First-principles data

Si substituting for Mo at the Σ3 (111)[1-10] symmetric tilt grain boundary in bcc Mo, boundary decorated with one Si atom per 0.17 nm², elongated along its normal at 0 K with the cross-section held fixed, bicrystal cell of 30 sites, smallest width 4.5 Å, interboundary distance 14 Å, strain computed from the undecorated bicrystal's length by r2SCAN => distance between the Mo-Mo neighbours that the load stretches most (at the highest stress) 3.71 Å, radius of the largest void, to the nearest nucleus (at the highest stress) 2.3 Å, largest lateral slip between neighbouring atoms (at the highest stress) 0.4 Å